Simulation summary

Crystal & Symmetry & Theory & ΔHf [eV atom⁻¹] \\
\hline
SrIrCd4 & Pmma & PBEsol & -0.15 \\